compound & symmetry & case & method & remark & substitution energy E$_{sub}$ [eV] \\
\hline
dilead trioxide (Pb$_{2}$O$_{3}$) & R$\bar{3}$, #148 & Ge at the Pb position (GePb) (6-fold site), 1/16 substitution & PET-OMat-S (machine-learned potential) & - & -2.08 \\
Ca$_{2}$Au$_{3}$Zn$_{4}$Sn & C222, #21 & In at the Au position (InAu) (8-fold site), 1/9 substitution & GAM & doubtful: it includes the strain energy of another functional's geometry & 0.53 \\
SrScPO & Pmc2$_{1}$, #26 & S at the O position (SO), 1/8 substitution & optB88-vdW & doubtful: it includes the strain energy of another functional's geometry & 3.07 \\
elemental silver (Ag) & - & substitutional Re (ReAg), 1/27 substitution & PBEsol & doubtful & 3.44 \\
Nb$_{2}$MoSi$_{2}$ & P4/mbm, #127 & W at the Mo position (WMo), 1/6 substitution & PET-OMat-S (machine-learned potential) & - & 0.32 \\
tetragonal Pt$_{3}$Al & P4/mbm, #127 & Nb at the Pt position (NbPt) (site 3 of 3), 1/24 substitution & HSE06 & - & -1.04 \\
SrMg5 & P6/mmm & Ca substituting for Sr, 1 in 12 & HSE06 & - & 0.19 \\
rutile iridium dioxide & - & Na at the Ir position (NaIr), 1/8 substitution & rMS-RPBEl & - & -0.65 \\
CuZn$_{2}$AlTe$_{4}$ & I$\bar{4}$2m, #121 & In at the Al position (InAl), 1/5 substitution & r2SCAN & - & 0.31 \\
Zr3Au2Al & Fd-3m & Sc substituting for Zr, 1 in 12 & SevenNet-0 (machine-learned potential) & - & -0.33 \\
WMoSTe3 & Cm & As substituting for Te (site 1 of 3), 1 in 12 & r2SCAN+rVV10 & doubtful & 0.77 \\
V$_{2}$GaC MAX phase & - & Al at the Ga position (Al$_{Ga}$), 1/8 substitution & PBEsol & - & 0.10 \\
Ca$_{4}$PdO$_{6}$ & R$\bar{3}$c, #167 & N at the O position (NO), 1/24 substitution & r2SCAN+D3(BJ)-ATM & doubtful: it includes the strain energy of another functional's geometry & 4.65 \\
α-As2Te3 & C2/m & Cd substituting for Te (site 3 of 3), 1 in 18 & HSE06 & doubtful: it includes the strain energy of another functional's geometry & 0.58 \\
BeHfSi & P6$_{3}$/mmc, #194 & Ge at the Si position (GeSi), 1/24 substitution & PBEsol & - & 0.31 \\
Z phase (NbCrN) & - & Ta at the Nb position (TaNb), 1/8 substitution & r2SCAN & - & 0.02 \\
GeSi$_{3}$C$_{3}$Sn & Pm, #6 & As at the Sn position (AsSn), 1/4 substitution & r2SCAN & - & 0.84 \\
PdCu5Zn6 & C2/m & In substituting for Zn (next to 6 Cu, 2 Pd and 4 Zn), 1 in 18 & SevenNet-0 (machine-learned potential) & doubtful: it relaxed to a cell whose proportions differ from the given one's by over 8% & 0.27 \\
Ag2Ga2Se3Te & C2 & Sb substituting for Se (site 1 of 2), 1 in 12 & PBEsol & - & 1.46 \\
Pd$_{2}$AsTe & P2$_{1}$/c, #14 & Sb at the As position (SbAs), 1/8 substitution & BEEF-vdW & doubtful: it includes the strain energy of another functional's geometry & -0.20 \\
Ag$_{2}$HgGeTe$_{4}$ & I$\bar{4}$, #82 & Al at the Hg position (AlHg), 1/4 substitution & PET-MAD-S 1.6 (machine-learned potential) & - & -0.86 \\
D03 Fe3Ga & Fm-3m & Ti substituting for Ga, 1 in 8 & PBEsol & doubtful & -0.34 \\
ordered Cs$_{1.5}$K$_{0.5}$S & P$\bar{4}$m2, #115 & Se at the S position (SeS), 1/8 substitution & HSE06 & - & -0.19 \\
BaYBSe$_{4}$ & P2$_{1}$/m, #11 & Sr at the Ba position (SrBa), 1/8 substitution & MACE-MPA-0 (machine-learned potential) & - & 0.28 \\